First-principles data

Crystal, Space group, System, Functional, Remark, Result, measured
AlB2N3, Imm2, -, mBJ, -, calculated widest band gap in the vicinity of the Fermi level 4.546 eV; calculated HOMO-LUMO energy gap ΔEHL 4.546 eV, -
ZrO2 (zirconium oxide), P42/nmc, "(100)-oriented surface, d_slab = 5.4 Å", HSE06@PBE, -, calculated lowest direct band-gap energy E_dir 4.414 eV, "ZrO2 (tetragonal, P42/nmc): smallest direct gap 5.87 eV (film, nanostructure, 5 nm layers in Al2O3 nanolaminate, Al2O3 absorption subtracted, optical transmission and reflection)"
intermetallic Mg4GaBi, R-3m, "lead substitutional on bismuth, 25% Pb-doped", DFT (PBE), doubtful: the cell isn't fully relaxed, N(E) within ~0.4 eV of EF 0.182 states/eV per atom, -
TaMoS3Te, P3m1, "neutral Ta interstitial, 24-atom cell, from the pure elements", DFT-LDA, doubtful: it includes the strain energy of another functional's geometry, E_form -0.73 eV, -
Cd4Zn3HgSe8, Cm, -, r2SCAN meta-GGA, -, calculated energy gap 0.90 eV, -
SnGe2N4, P21/m, "(010) surface, 8.1 Å film", DFT (PBE), -, average nearest-neighbor distance 1.864 Å; separation of the film's two opposite outermost atomic planes 7.111 Å; smallest interatomic separation 1.759 Å, -
PbCsBr2Cl, P4/mmm, -, PBEsol+D3(BJ), doubtful: it includes the strain energy of another functional's geometry, mixing energy relative to CsPbBr3 and CsPbCl3 in the Pm-3m structure 0.792 meV atom⁻¹, -
HfZr2TiO8 (hafnium zirconium titanium oxide), I-4, "neutral oxygen-site vacancy (3-fold site), 24 atoms per supercell, pure elements as reference", TPSS, doubtful: it includes the strain energy of another functional's geometry, E_form 5.75 eV, -
fluorite-type In2Au, -, "neutral hydrogen interstitial, In-rich case, periodic cell with 24 atoms", optB88-vdW, doubtful: it includes the strain energy of another functional's geometry, E_form 1.09 eV, -
InGa3Al4N8 (indium gallium aluminum nitride), Pm, "neutral antisite gallium on the aluminum sublattice (site 1 of 4), 32 atoms per supercell, pure elements as reference", DFT-LDA, doubtful: it includes the strain energy of another functional's geometry, E_form 1.84 eV, -
SiGe, P-3m1, "(11-20)-oriented surface, slab thickness 5.9 Å, H-passivated", DFT-LDA, -, calculated lowest direct band-gap energy E_dir 2.101 eV, -
Sn3Si5 (tin silicide), Cmm2, "neutral silicon-site vacancy (site 3 of 3), 32-atom supercell", DFT-LDA, -, calculated HOMO-LUMO energy gap ΔEHL 0.000 eV, -
lautite (CuAsS), Pnma, -, r2SCAN meta-GGA, -, N(E) within ~0.4 eV of EF 0.072 states/eV per atom, -
intermetallic Li2MgAg4Cd, C2/m, -, DFT (PBE), -, lattice parameter a 8.040 Å; unit-cell parameter b 4.645 Å; c lattice constant 8.047 Å; theoretical density 6.819 g/cm3; average nearest-neighbor distance 2.819 Å; mean Cd–neighbor distance (8 nearest neighbors) 2.866 Å, -
CsHF2, -, "(100) film, ~9 Å thick, indexed on the ordered crystal's axes, outermost F replaced by Cl", DFT (PBEsol), -, calculated lowest direct band-gap energy E_dir 4.890 eV, -
Ge4S3Se5, C2, "(100)-oriented surface, d_slab = 15.3 Å", DFT (PBE), -, E_surf 0.28 J/m^2, -
MgZnI4 (magnesium zinc iodide), P2/m, "sheet, 2 layers thick", vdW-DF-C09, -, electron affinity (EA) 4.12 eV, -
Na4H3F, P4/mmm, "(110)-oriented surface, d_slab = 4.7 Å", PBEsol+D3(BJ), -, valence band maximum below the vacuum level 4.20 eV, -
ZrHfSi2O8, I-4, "neutral silicon-site vacancy (site 2 of 2), 60 atoms per supercell, pure elements as reference", r2SCAN meta-GGA, doubtful: it includes the strain energy of another functional's geometry, E_form 14.32 eV, -
Ga4P3N, P-43m, "silicon substitutional on nitrogen, 1/4 substitution", DFT (PBE), -, lattice parameter a 5.332 Å; average distance from the dopant site to its 4 nearest neighbors 2.420 Å; change in cell volume per atom 3.722 %, -
Al6AgZn2Nb4Si3, Pmm2, -, PET-OMat-S (machine-learned potential), -, cell volume per atom 15.8 A^3/atom, -
Co, -, "(001) film, ≈12 Å thick, Co → Fe substitution at the outermost Co sites", PW91, -, N(E) within ~0.2 eV of EF 1.272 states/eV per atom; spin polarization near EF -71.33 %; maximum spin magnetic moment on a single atom 2.720 μB, -
TiTaNbC3 (titanium tantalum niobium carbide), I4mm, "(110)-oriented surface, d_slab = 4.4 Å", DFT (PBEsol), -, N(E) within ~0.2 eV of EF 0.397 states/eV per atom, -
Ta3CP2, R32, -, DFT (PBE), -, heat of formation -0.53 eV per atom, -